Q: What does PBEsol give for Sn2Pd3Au2(001) (C2/m, No. 12) (13.1 Å thick film)?
A: The density of states within about 0.2 eV of the Fermi level is 0.381 states/eV per atom.